Calculated properties

Within HSE06 hybrid DFT, Al6As3GaSb4 in No. 160 is found to have a me* of 0.12 mₑ. B2CrV in No. 38 (under 10 GPa pressure) was studied in HSE12s, where its N(E) within ~0.2 eV of EF equals 0.314 states/eV per atom and its average Fermi velocity equals 5.216 10⁵ m/s. Al2PtYZn in No. 107 was studied in PET-MAD-S 1.6 (machine-learned potential), where its lowest zone-center optical phonon frequency (negative if imaginary) equals 87.77 cm⁻¹. Within rev-vdW-DF2, CsCdTlCl6 in P312 is found to have an incompressibility of 15 GPa. Within PBEsol+SOC, AlCu7 in No. 225 is found to have a N(E) within ~0.2 eV of EF of 0.264 states/eV per atom. Within B1WC, AgS8Sc5 in No. 216 is found to have a calculated bandgap energy of 2.42 eV. Ba3O9TiZr2 in No. 164 was studied in revPBE0, where its calculated bandgap energy equals 4.88 eV. GeNi2Y in No. 166 was studied in GGA-PBEsol, where its volume equals 16.1 Å³/atom. MgPb2S3 in No. 71 was studied in GGA-PBEsol, where its GH equals 30.48 GPa, its isotropic Young's modulus in the Voigt–Reuss–Hill (VRH) scheme equals 78.77 GPa, its Poisson's ratio (Voigt–Reuss–Hill average) equals 0.292, its longitudinal wave velocity of the polycrystalline aggregate equals 4.024 km s⁻¹ and its polycrystalline shear wave velocity equals 2.181 km s⁻¹. Within r2SCAN meta-GGA, B2PSb in No. 160 (ε_[11-20] = -1%, uniaxial) is found to have a lowest zone-center optical phonon frequency (negative if imaginary) of 86.50 cm⁻¹. Within GGA-PBEsol, InSb2Te in No. 2 (-1.5% biaxial strain parallel to (010)) is found to have a longest Sb bond length in the first coordination shell of 3.238 Å and an ε⊥ (normal to the (010) plane) of 0.729 %. Na2AsPS4 in P1 (-1% uniaxial strain along [001]) was studied in r2SCAN meta-GGA, where its unit-cell parameter a equals 5.601 Å, its length of lattice vector b equals 5.762 Å, its unit-cell parameter c equals 6.759 Å, its mass density equals 2.493 g cm⁻³, its nearest-neighbor distance averaged over all atoms equals 2.310 Å and its minimum first-shell coordination distance d_min of As equals 2.176 Å.